Calculated properties

formula	space group	system	theory	remark	result
α-UCdO4	-	Ag-on-Cd substitution (Ag_Cd), substituted fraction x = 1/4	hybrid DFT (HSE06)	doubtful	theoretical widest gap near the Fermi level 1.833 eV
monoclinic Ca2FeN2(001) surface	C2/m	film 11.2 angstroms in thickness	hybrid DFT (HSE06)	not the ground state; doubtful: it includes the strain energy of another functional's geometry	surface energy 1.30 J/m²
tetragonal LaTi2Rh2(100) surface	I4/mmm	film 6.4 angstroms in thickness	DFT (r2SCAN)	-	density of states within about 0.2 eV of the Fermi level 1.328 states/eV per atom
CaMgGa3	I-4m2	(100) surface, 8.5 Å film	DFT (PBEsol)	-	surface energy 0.93 J/m²
Sn3Ge7Si2	C2	neutral Ge vacancy (site 3 of 6), 36-atom cell	TM	-	density of states within about 0.4 eV of the Fermi level 0.192 states/eV per atom
rhombohedral ordered Sn0.5Ge0.5Te	R3m	-	DFT-LDA	doubtful: it includes the strain energy of another functional's geometry	formation energy -0.10 eV per atom
hexagonal URhIn(10-10) surface	P-62m	film 6.2 angstroms in thickness	PBEsol+SOC	doubtful	density of states within about 0.2 eV of the Fermi level 2.104 states/eV per atom
hexagonal La2RuIr3(10-10) surface	P6_3/mmc	film 9.4 angstroms in thickness	hybrid DFT (HSE06)	-	density of states within about 0.2 eV of the Fermi level 0.399 states/eV per atom
monoclinic Al4PAsSb2(010) surface	Cm	film 6.2 angstroms in thickness	DFT (PBEsol)	-	surface energy 0.74 J/m²
tetragonal ScZn2Ga2(100) surface	I4/mmm	film 7.8 angstroms in thickness	MACE-MPA-0 (machine-learned potential)	-	surface energy 1.11 J/m²
orthorhombic W4Mn3Cr5Ge2Si2	Fmm2	-	r²SCAN+rVV10	-	theoretical band gap 0.00 eV
monoclinic Zn26Cd	C2/m	-	HSEsol	-	density of states within about 0.4 eV of the Fermi level 0.173 states/eV per atom
Mg4RhPd2Au	R-3m	(11-20) surface, 6.7 Å film	hybrid DFT (HSE06)	-	theoretical band gap 0.00 eV
tetragonal ZrPd5In4(110) surface	P4/mmm	film 9.4 angstroms in thickness	MS-B86bl	doubtful: it includes the strain energy of another functional's geometry	surface energy 0.86 J/m²
hexagonal TaCo6Si6	P6/mmm	-	r²SCAN+rVV10	-	density of states within about 0.4 eV of the Fermi level 0.495 states/eV per atom
NbRu2Al	Fm-3m	Sn substituting for Al, 1 in 8	r²SCAN+SOC	-	density of states within about 0.4 eV of the Fermi level 0.330 states/eV per atom